Simulation summary

According to r²SCAN with half a core hole, an O atom (neighbours Ga at 1.88 Å (which has 4 O), Ga at 1.90 Å (4 O), Ga at 1.91 Å (4 O); 2.08 Å from the defect) at an O vacancy (charge +2; the missing O was bonded to 3 Ga; nearest metals Ga at 2.0 Å, Ga at 2.1 Å, Ga at 2.2 Å, In at 3.2 Å and Ga at 3.7 Å) in a-InGaO (In:Ga = 1:2) (spectrum broadened by 1 eV, photon energies calibrated using the experimental ZnO peak) (remark: not checked against measurements; a learned potential made the glass; includes a lasting rearrangement of the glass) has an absolute height of the 1st of 3 peaks in the oxygen K-edge absorption spectrum of 1.05 Mb, a σ_abs at O K-edge peak 2 of 3 of 1.33 Mb and an absolute height of the 3rd of 3 oxygen K-edge absorption peaks of 0.52 Mb.
At the ωB97M-V/SMD//B3LYP-D4 level, HF2⁻-mediated Si–N bond breaking in the SiF3-N(SiH3)2 cluster model of silicon nitride in water (associative pathway, 2 additional explicit waters, etchant concentration 1 mol/L) (remark: this method missed its lab check) shows a relative electronic energy of the pre-reactive complex (separated reactants set to zero) of -29.6 kJ/mol, an Eel(TS1) − Eel(separated reactants) for Si–F bond formation with H transfer of -30.3 kJ/mol, a relative electronic energy of the first intermediate (adduct, separated reactants = 0) of -85.2 kJ/mol, a ΔE(TS2) relative to separated reactants, Si-F bond formation with H transfer of -64.3 kJ/mol, an electronic energy of the addition intermediate Int2 relative to the separated-reactant asymptote of -78.9 kJ/mol and a ΔE(TS3) vs. separated reactants (2 H transfers) of -58.8 kJ/mol.
According to LAK on r²SCAN geometries, an O atom (bonded to 1 In and 3 Zn; 3.00 Å from the defect) at an O vacancy holding one H (charge +1; as H on metal; the missing O was bonded to 4 Zn; nearest metals Zn at 1.9 Å, Zn at 1.9 Å, Zn at 2.0 Å, Zn at 2.5 Å and Zn at 3.5 Å) in a-InZnO (In:Zn = 1:2) (remark: such values missed their lab check; a learned potential made the glass; the sign means little, as η is near 1) has an oxygen-17 quadrupolar coupling C_Q of -1.20 MHz.
At the optB88-vdW//rev-vdW-DF2 level, the decomposition of chemisorbed or physisorbed CH3NH to surface-bound CH2NH and H on Al/Ru-terminated RuAl(110) (remark: not checked against measurements) shows a ΔrE for separately adsorbed species of -0.30 eV.
At the r²SCAN on HSE06 geometries level, the gallium-niobium pair (Ga_{Zr}–Nb_{Zr}) in m-ZrO2 (charge +1, spin 1/2, about C1 symmetry, nucleus: O with 3 Zr at 2.04 to 2.20 Å, 2.73 Å from the atom with the most spin) (remark: a lower, rearranged state exists; the sign means little, as η is near 1) shows an e²qQ/h for ¹⁷O of 1.22 MHz.
According to r²SCAN on r²SCAN+rVV10 geometries, a surface Si atom (bonded to 3 Si, and to F of the adsorbate; 5.4 Å below the adsorbate-free surface's top heavy atom) beside reacted F2 (split into 2 × F (on Si)) on Si(111), with one Cl on each top Si atom (coverage 0.87 per nm²) (remark: other products may be lower) has an initial-state Bader charge of Si (no core hole) of 0.60 e and a Bader charge of Si with the core hole (hole charge included) of -0.41 e.
At the r²SCAN level, the titanium-nitrogen pair (Ti_{Hf}–N_{i}) in monoclinic HfO2 (total magnetization (μB): 0 for q = -1, 1 for q = -2, metastable minimum for q = -1) (remark: one charge is never the lowest (negative U); such barriers missed their lab check, and real ones can be far lower) shows an activation barrier for capture of an electron at charge -1, Marcus model of 0.01 eV.
According to PBEsol ΔSCF on r²SCAN+rVV10 geometries, a surface Co atom (bonded to 9 Co, and to N of the adsorbate; 0.1 Å above the adsorbate-free surface's top heavy atom; one of 3 alike) beside the adsorbed product of the step NMe2* → NMe* + CH3* (earlier: NMe2 is adsorbed alone) on adsorbate-free Co (0001) facet (adsorbate coverage of 1.19 per nm²) (remark: its lab check passed, but had no case like this; the product may have lower forms; about the mean of a spin-split line) has a cobalt 2p3/2 core-electron binding energy shift (ΔCEBE) from the same level in the substrate of -0.04 eV.
According to r²SCAN+rVV10, the reaction Bi (adatom) + As (top layer) → Bi (top layer) + As (adatom) (incorporation of an adatom) on clean Si(001)-(2×1) surface with As as the topmost atomic layer (2.36 nm² surface cell) (remark: not checked against measurements) has a ΔE of incorporation (negative = energetically favorable) of 0.61 eV.
At the DD-r²SCAN + one-dimensional multiphonon theory with HSE06 coupling level, calcium incorporated on the indium sublattice (Ca_{In}) in bixbyite In2O3 (at the In site with 6 O neighbors (average distance 2.18 Å), spin moment 1 μB in the 0 charge state and 0 μB in the -1 charge state) (remark: the same atoms are lower as another defect; such values missed their lab check badly, and real capture can be far faster) shows an electron capture cross section by direct multiphonon emission at 300 K for the defect in charge state 0 of 2.2e-18 cm².
According to RPBE//rev-vdW-DF2, the reaction Ti(N(CH3)2)2Cl2* → Ti(N(CH3)2)2Cl* + Cl* on Al-terminated Al3Ti(110) precovered with 5.0 C2H5 per nm² (surface cell area 1.4 nm²) (remark: only an estimate, as no saddle converged) has a TS energy vs. gas-phase reactant of 2.43 eV.
According to PW6B95-D3(BJ)//ωB97X-D3(BJ), the gas-phase protolysis NbH3Cp2 + HI → NbH2Cp2I + H2 (remark: the same calculation in ωB97M-V missed its lab check on transition metals' reaction enthalpies) has a ΔrH(298 K) of -102.6 kJ/mol.
According to PBE0-D3(BJ)//ωB97X-D3(BJ), the gas-phase dissociation BMe3(NHMe2) → BMe2(NHMe2) + CH3 (remark: not checked against measurements) has a BDE(0 K) of 3.92 eV.
At the ωB97M-V//r²SCAN+rVV10 level, the reaction O-Zr(NEtMe)3* + H2O → O-Zr(NEtMe)2(OH)* + HNEtMe (co-reactant's ligand exchange; following O-H* + Zr(NEtMe)4 → O-Zr(NEtMe)3* + HNEtMe; the grafted Zr is bonded to one O and one OH of the surface) on hydroxylated hexagonal La2O3(0001), with 10.0 OH per nm² (1.20 nm² cell) (remark: r2SCAN+rVV10 missed its lab check on barriers; a higher saddle may lie on the way; the barrier may be largely the molecule's release from another site; the saddle covers only a later part of the step; the saddle covers only part of the step) shows a reverse activation energy from the adsorbed products of 0.71 eV.
According to RPBE//r²SCAN+rVV10, the reaction N-H* + TiCp(NMe2)3 → N-Ti(C5H5)(NMe2)2* + HNMe2 (first ligand exchange) on β-Si3N4(0001) with 6.0 NH2 and 6.0 NH per nm² (1.50 nm² cell) (remark: not checked against measurements; includes a rearrangement after desorption) has a ΔE_des (gaseous product) of -1.76 eV.
According to ωB97X-D3(BJ), the gas-phase N2H4 oxidative addition to Rh(Me-amd)(CO)2 (product Rh(Me-amd)(NH2)2(CO)2) (Me-amd: N,N'-dimethylacetamidinate) has a ΔS of reaction at 1 bar and 298 K of -164.8 J/(mol K) and a zero-point energy difference (products minus reactants) of -2.6 kJ/mol.
At the HSE level, an added Si atom (bonded to 4 O at 1.61 to 1.70 Å; 2.3 Å into the amorphous InGaZn4O7 from the interface) at Si on Zn's site with added H (charge +3; 3.7 Å into the amorphous InGaZn4O7 from the interface) in a stack of amorphous HfO2 film on amorphous InGaZn4O7 (remark: one small model of the interface; includes a wider rearrangement of the stack) shows a silicon partial atomic charge (IAO scheme, ground state) of 1.67 e.
According to PBEsol ΔSCF on r²SCAN+rVV10 geometries, a surface Ti atom (bonded to 5 O, and to Cl of the adsorbate; 1.6 Å below the adsorbate-free surface's top heavy atom; one of 3 alike) beside intact adsorbed HfCl4 on hydroxyl-covered anatase TiO2(001) with a terminal OH density of 4.7 × 10¹⁴ cm⁻² (adsorbate coverage of 0.78 per nm²) (remark: its lab check passed, but had no case like this; the real surface's full reconstruction is left out; its calibration, in a metal, may not carry over; less sure for a transition metal in a compound) has a BE(Ti 2p3/2) relative to E_vac of the surface prior to adsorption (single-line experimental calibration) of 462.86 eV.
According to all-electron r²SCAN ΔSCF on r²SCAN+rVV10 geometries, a C atom (bonded to H and N) of gaseous hydrogen cyanide (HCN) (gas phase, single molecule) has a C 1s chemical shift referenced to the carbon atom bonded to 4 H in the free CH4 molecule of 2.69 eV.
At the HSE06 on r²SCAN+rVV10 geometries level, Sr/Si co-doped zinc-blende GaN (4.17% Sr and 4.17% Si, as fractions of cation sites) (σ = 0, single SQS configuration, Ga44Sr2Si2N48) (remark: not checked against measurements) shows a ΔE relative to wurtzite of 37.4 meV per formula unit.
According to BEEF-vdW on rescaled rev-vdW-DF2 geometries, atomic F on the stepped (211) facet of Ir (fluorine coverage of 1.4 nm⁻², most stable position) (remark: the same calculation in rev-vdW-DF2 missed its lab check on pure metals) has an adsorption energy of F referenced to gaseous HF minus ½ H2, negative if exothermic of -0.36 eV.
According to B3LYP-D4/C-PCM, the first transition state in water of acid In-As bond hydrolysis in In(OH)2(H2O)-AsH2, cluster model of InAs, with H3O⁺ (no further explicit waters, etchant at 1 mol/L, hydrolysis; at this point: 2 H transfers) has an In-As bond distance (bond to the leaving group) of 2.576 Å and an absolute value of the imaginary frequency of 1126 cm^-1.
According to LAK on r²SCAN geometries, a Ga atom (bonded to 5 O; 3.75 Å from the defect) at interstitial H (charge -1; as a hydroxyl; nearest metals Ga at 2.4 Å, Ga at 2.6 Å, Ga at 2.8 Å, Ga at 2.8 Å and Ga at 2.9 Å) in amorphous-phase Ga2O3 (remark: such values missed their lab check; a learned potential made the glass; metals trap two of the electrons) has a ⁷¹Ga QCC (C_Q) of 17.1 MHz.
At the rev-vdW-DF2 on r²SCAN+rVV10 geometries level, one V atom on free-standing monolayer GaSe with one Se vacancy in the upper face (remark: the same calculation in r2SCAN+rVV10 missed its lab check) shows an E_ads at the most favorable site, referenced to the isolated atom, positive for binding of 4.71 eV, a transition-state energy for penetration relative to the free atom of -2.16 eV, an energy change from an adatom on the pristine sheet to the most stable site of -3.35 eV and a relative energy of the pass-through transition state (zero: adatom on pristine sheet) of -0.80 eV.
At the HSE level, interstitial Ga near the interface of amorphous Al2O3 on amorphous InGaZn4O7 (4.6 Å into the amorphous Al2O3 from interface 2, bonded to 4 O at charge +3, bonded to 1 O at charge +1) (remark: one site in one model; one charge is only metastable; includes a wider rearrangement of the stack; the defect moves or rebonds away from this site; not converged with the cell's size; its depth differs with its charge; this method missed its lab check; includes rebonding) shows an ε_vert(+2→+3) − E_VBM(a-InGaZn4O7) of 0.76 eV, a Franck-Condon shift in the final state of the +2 → +3 charge transition of 4.53 eV and a ΔQ between the relaxed geometries of charge states +3 and +2 of 41.9 amu^½ Å.
According to PBEsol (partly with r²SCAN force constants) + T-matrix and Boltzmann transport, cobalt incorporated on the indium sublattice (Co_{In}) in ZnInGaO4 [R3m] (ordered structure, neutral charge state, defect concentration 1×10²⁰ cm⁻³) (remark: the same calculation in r2SCAN missed its lab check; the real, disordered material conducts heat much less well) has a lattice thermal conductivity along the c axis at 300 K of 15.9 W/mK.
At the rev-vdW-DF2 level, interstitial oxygen beneath the stepped Rh(211) surface (4 O adatoms per cell (5.6 nm⁻²), the most weakly bound one moved to its preferred subsurface site no deeper than 2.15 Å while the rest remain adsorbed) (remark: this method missed its lab check on pure metals) shows an energy with respect to surface-adsorbed O of 1.99 eV.
According to harmonic transition-state theory on RPBE//rev-vdW-DF2, CF_ads → C_ads + F_ads on Ru(0001) (C precoverage = 3.9 nm⁻²) (surface cell area 1.02 nm²) (remark: the layer rearranges into a higher form than its reference, and a lower one may exist; the search may have missed a lower arrangement of the layer) has a lg(k_fwd/s⁻¹) at 200 °C of -2.6, a lg(k_fwd/s⁻¹) at 300 °C of 0.1, a lg(k_fwd/s⁻¹) at 400 °C of 2.0 and a log10 kb (s⁻¹ per site, unit coverages) at 300 °C of 4.3.
According to HSE, V_P near the Al2O3/InP(001) interface with In termination (1.9 Å into the InP from interface 2, the lower cation-terminated (001) face of InP against Al2O3, at a site bonded to 4 In) (remark: one site in one model; one charge is only metastable; includes a wider rearrangement of the stack; this method missed its lab check) has a Fermi level position above the InP VBM where the stable charge state changes between 0 and -1 of 1.89 eV, a distance below the InP CBM of the Fermi level at which charge states 0 and -1 have equal formation energy of -0.57 eV, a (0/-1) charge transition level above the VBM of amorphous Al2O3 of 3.19 eV, an Ec − E(0/-1), amorphous Al2O3 of 2.25 eV, a Fermi level position above the InP VBM where the stable charge state changes between 0 and -3 of 1.82 eV and a distance below the InP CBM of the Fermi level at which charge states 0 and -3 have equal formation energy of -0.50 eV.
At the HSE06 ΔSCF on r²SCAN+rVV10 geometries level, a surface Ga atom (bonded to 3 As, and to F of the adsorbate; 0.5 Å below the adsorbate-free surface's top heavy atom) beside reacted SF6 (split into F3S (with no bond to the surface), F (on In), F (on As) and F (on Ga)) on bare In0.5Ga0.5As(110) (coverage 0.69 per nm²) (remark: its lab check passed, but had no case like this; the alloy is an ordered stand-in; other products may be lower) shows a gallium 2p3/2 core-electron binding energy shift (ΔCEBE) from the same level in the substrate of 0.13 eV.
According to B3LYP-D4/C-PCM with 12 explicit outer waters, [Pd(C5H7O2)(OH)(H2O)] in water (square planar, singlet, ligand bound by 2 carbonyl O; ligand, in any protonation state: acetylacetonate) has a mean bond length from Pd to the ligand's carbonyl O of 2.002 Å, a d_avg(Pd–OH) of 2.010 Å, an average Pd–OH₂ bond length of 2.065 Å, a number of solute–H···OH₂ hydrogen bonds to the outer waters of 3 and a number of hydrogen bonds accepted from outer-sphere water molecules of 5.
According to PBEsol ΔSCF on r²SCAN+rVV10 geometries, a Cl atom (in ClHSi; bonded to Si; accepting an H bond from O) of the adsorbed product of the step O-H* + O-SiHCl2* → (O)2SiHCl* + HCl (earlier: SiHCl3 binds at O-H and loses Cl as HCl) on hydroxyl-covered (0001) face of alpha-Al2O3 bearing 15.3 bridged OH groups per square nanometre (adsorbate coverage of 0.73 per nm²) (remark: its lab check passed, but had no case like this; the product may have lower forms) has a BE(Cl 2p3/2) relative to E_vac of the surface prior to adsorption (single-line experimental calibration) of 203.09 eV.